We ran r²SCAN+rVV10 on a freestanding Hf0.5Zr0.5O2 membrane with (011) faces and 8 cation layers, derived from the polar oIII polymorph (Pca2_1) (spontaneous polarization along c, Hf/Zr/Hf/Zr plane sequence, bare slab) (remark: not checked against measurements; it may have no barrier to the lower form; only metastable) and found that its cation interlayer distance d_1,2, counted from the positive polar face is 1.336 Å, its cation interlayer distance d_2,3, counted from the positive polar face is 2.050 Å, its cation interlayer distance d_3,4, counted from the positive polar face is 1.688 Å, its cation interlayer distance d_4,5, counted from the positive polar face is 2.061 Å, its cation interlayer distance d_5,6, counted from the positive polar face is 1.480 Å and its cation interlayer distance d_6,7, counted from the positive polar face is 2.073 Å.